Simulation summary

Within DFT (LDA), NbRu2Al (Fm-3m, cubic) (+1.5% biaxial strain in the (001) plane) is found to have a lowest zone-centre optic mode frequency (negative when imaginary) of 195.0 1/cm. Within r2SCAN+D3(BJ)-ATM, elpasolite Cs2NaScBr6 is found to have a lowest zone-centre optic mode frequency (negative when imaginary) of 19.16 1/cm, an average electronic part of the relative permittivity of 3.146, an isotropically averaged refractive index n(λ → ∞) of 1.774 and a n_e − n_o of 0.000. ZnBiO2I (I4mm, tetragonal) was studied in AM05, where its lowest zone-centre optic mode frequency (negative when imaginary) equals 49.66 1/cm. Within DFT-r2SCAN, MgHg3Te4 (Amm2) is found to have a lowest zone-centre optic mode frequency (negative when imaginary) of 15.75 1/cm.